Computed values

formula, space group, system, method, result
MgZnGeO4, C2/m, -, DFT-PBE, isotropic shear modulus μ (Hill approximation) 31.66 GPa; Hill-averaged Young's modulus 86.79 GPa; ν_VRH 0.370
SnZrSe2Te2, P2/m, -, PBE+D3(BJ), density of states within about 0.2 eV of the Fermi energy 0.391 states/eV per atom
double perovskite TiLa2MgO6, -, "(010) slab, 11.1 Å slab", DFT-PBE, conduction band minimum below the vacuum level 2.75 eV
ordered ZnSe0.2Te0.8, R3m, "(11-20) slab, 8.5 Å slab", DFT-PBEsol, surface energy 0.31 J/m^2
MoTaN, P4/nmm, "(100) slab, 7.7 Å slab", PET-MAD-S 1.6 (machine-learned potential), surface energy 3.39 J/m^2
ordered Cd0.5Hg0.5S0.5Se0.5, R3m, "(11-20) slab, 8.5 Å slab", DFT (LDA), calculated min. direct gap 1.152 eV
ditantalum pentoxide, Cmmm, "(010) slab, 19.7 Å slab", DFT (r2SCAN), valence band maximum below the vacuum level 5.87 eV
Bi4Se3SI4, Pm, -, DFT-PBEsol, V/N 31.5 Å³/atom